First-principles data

[PBE0] monoclinic hafnium oxide (P2_1/c), Si_{Hf}-Y_{Hf} (remark: the host may rearrange around Si_Hf–Y_Hf(+1)): (+2/+1) defect level above the top of the valence band = 0.58 eV, (+1/0) defect level above the top of the valence band = 0.72 eV
[r2SCAN with HSE06 band edges] sodium zinc phosphate (P2_1/c), V_{Zn}: (-1/-2) defect level above the top of the valence band = 2.64 eV, (-1/-2) defect level below the bottom of the conduction band = 3.23 eV
[DFT (r2SCAN)] ordered Hf0.5Zr0.5O2 (Pc), Al_{Hf}-Y_{Hf}, modeled as an ordered alloy (remark: the host may rearrange around Al_Hf–Y_Hf(0)): (0/-2) defect level above the top of the valence band = 0.63 eV
[hybrid DFT (HSE06)] β-Si3N4 (P63/m), interstitial H next to interstitial O (remark: the host may rearrange around H_i–O_i(-1)): (+1/-1) defect level above the top of the valence band = 1.23 eV, (+1/-1) defect level below the bottom of the conduction band = 4.54 eV, (-1/-3) defect level above the top of the valence band = 5.11 eV, (-1/-3) defect level below the bottom of the conduction band = 0.67 eV